low-density a-InGaZnO4 model with ρ = 5.53 g·cm⁻³, H atom (neighbours Ga at 1.67 Å (which has 4 O), In at 2.00 Å (5 O); nearest O at 2.46 and 2.53 Å) at an O vacancy holding one H (charge 0; as H on metal; the missing O was bonded to 3 In and 1 Ga; nearest metals Ga at 1.9 Å, In at 2.3 Å, In at 2.5 Å, In at 2.8 Å and In at 2.9 Å) by HSE06 on r²SCAN geometries (remark: a learned potential made the glass; this form is never the stable one in HSE06) => net s spin on the atom (in its PAW sphere) 0.005 electrons